{"compound": "aqueous conversion of [Fe(CN)2(H2O)4] (octahedral, quintet, ligand bound by 2 C) to [Fe(CN)2(H2O)3] (trigonal bipyramidal, quintet, ligand bound by 2 C)", "system": "balanced by liquid water; ligand, in any protonation state: cyanide", "method": "ωB97M-V/SMD//B3LYP-D4 with no outer waters", "remark": "not checked against measurements", "standard free energy change ΔG° at 25 °C [kJ mol⁻¹]": -2.3}
{"compound": "aqueous conversion of [Pb(C2H4O7P2)(H2O)]²⁻ (distorted pyramidal, with the ion at the apex, singlet, ligand bound by 3 phosphoryl O, protonated at alcohol O) to [Pb(C2H4O7P2)(H2O)2]²⁻ (seesaw, singlet, ligand bound by 2 phosphoryl O, protonated at alcohol O)", "system": "balanced by liquid water; ligand, in any protonation state: 1-hydroxyethane-1,1-diphosphonate", "method": "LC-ωPBE-D3(BJ)/SMD//B3LYP-D4 with no outer waters", "remark": "not checked against measurements", "standard free energy change ΔG° at 25 °C [kJ mol⁻¹]": 11.2}
{"compound": "aqueous conversion of [La(H3SiO4)(H2O)7]²⁺ (square antiprismatic, singlet, ligand bound by 1 O, protonated at O ×3) to [La(H3SiO4)(H2O)8]²⁺ (tricapped trigonal prismatic, singlet, ligand bound by 1 O, protonated at O ×3)", "system": "balanced by liquid water; ligand, in any protonation state: silicate", "method": "ωB97M-V/SMD//B3LYP-D4 with 12 explicit outer waters and a learned potential's vibrations", "remark": "not checked against measurements; unsure by about 10 kJ/mol", "standard free energy change ΔG° at 25 °C [kJ mol⁻¹]": 11.0}
{"compound": "aqueous conversion of C6H7O7⁻ (singlet, protonated at alcohol O and carboxyl O ×2) to C6H7O7⁻ (singlet, closed by a hydrogen bond from an acidic OH to another of its oxygens, protonated at alcohol O and carboxyl O ×2)", "system": "ligand, in any protonation state: citrate", "method": "PBE0-D3(BJ)/SMD//B3LYP-D4 with no outer waters", "remark": "not checked against measurements", "standard free energy change ΔG° at 25 °C [kJ mol⁻¹]": -27.2}
{"compound": "aqueous conversion of [SiF2(OH)2] (tetrahedral, singlet) to [SiF2(OH)2(H2O)] (trigonal bipyramidal, singlet)", "system": "equation balanced using liquid H2O", "method": "LC-ωPBE-D3(BJ)/SMD//B3LYP-D4 with no outer waters", "remark": "not checked against measurements", "standard free energy change ΔG° at 25 °C [kJ mol⁻¹]": 27.7}
{"compound": "the aqueous conversion of [In(CHN4)(H2O)5]²⁺ (octahedral, singlet, ligand bound by 1 ring N) to [In(CH2N4)(OH)(H2O)4]²⁺ (octahedral, singlet, ligand bound by 1 ring N, protonated at ring N)", "system": "balanced by liquid water; ligand, in any protonation state: tetrazolate", "method": "LC-ωPBE-D3(BJ)/SMD//B3LYP-D4 with no outer waters", "remark": "not checked against measurements", "standard free energy change ΔG° at 25 °C [kJ mol⁻¹]": 4.2}
{"compound": "the aqueous conversion of [Hf(NO2)(OH)3(H2O)3] (capped octahedral, singlet, ligand bound by 1 O) to [Hf(NO2)(OH)3(H2O)2] (octahedral, singlet, ligand bound by 1 O)", "system": "balanced by liquid water; ligand, in any protonation state: nitrite", "method": "ωB97M-V/SMD//B3LYP-D4 with 12 explicit outer waters and a learned potential's vibrations", "remark": "not checked against measurements; unsure by about 10 kJ/mol", "standard free energy change ΔG° at 25 °C [kJ mol⁻¹]": 0.0}
{"compound": "aqueous conversion of [In(S2O3)(H2O)5]⁺ (octahedral, singlet, ligand bound by 1 S) to [In(S2O3)(H2O)6]⁺ (pentagonal bipyramidal, singlet, ligand bound by 1 S)", "system": "balanced by liquid water; ligand, in any protonation state: thiosulfate", "method": "ωB97M-V/SMD//B3LYP-D4 with no outer waters", "remark": "not checked against measurements", "standard free energy change ΔG° at 25 °C [kJ mol⁻¹]": 21.0}
{"compound": "aqueous conversion of [WF5(H2O)] (octahedral, doublet) to [WF5(H2O)2] (pentagonal bipyramidal, doublet)", "system": "equation balanced using liquid H2O", "method": "r²SCAN-D4/SMD//B3LYP-D4 with no outer waters", "remark": "not checked against measurements", "standard free energy change ΔG° at 25 °C [kJ mol⁻¹]": 19.4}
{"compound": "aqueous conversion of [Bi(SO4)(H2O)6]⁺ (capped trigonal prismatic, singlet, ligand bound by 1 sulfuryl O) to [Bi(SO4)(H2O)7]⁺ (dodecahedral, singlet, ligand bound by 1 sulfuryl O)", "system": "balanced by liquid water; ligand, in any protonation state: sulfate", "method": "PBE0-D3(BJ)/SMD//B3LYP-D4 with no outer waters", "remark": "not checked against measurements", "standard free energy change ΔG° at 25 °C [kJ mol⁻¹]": 7.6}
{"compound": "aqueous conversion of [Ga(NH3)5(H2O)]³⁺ (octahedral, singlet) to [Ga(NH3)5]³⁺ (trigonal bipyramidal, singlet)", "system": "equation balanced using liquid H2O", "method": "ωB97M-V/SMD//B3LYP-D4 with no outer waters", "remark": "not checked against measurements", "standard free energy change ΔG° at 25 °C [kJ mol⁻¹]": 16.6}
{"compound": "the aqueous conversion of [Bi(C2O4)(H2O)6]⁺ (square antiprismatic, singlet, ligand bound by 2 carboxyl O) to [Bi(C2O4)(H2O)4]⁺ (octahedral, singlet, ligand bound by 2 carboxyl O)", "system": "balanced by liquid water; ligand, in any protonation state: oxalate", "method": "ωB97M-V/SMD//B3LYP-D4 with no outer waters", "remark": "not checked against measurements", "standard free energy change ΔG° at 25 °C [kJ mol⁻¹]": -3.4}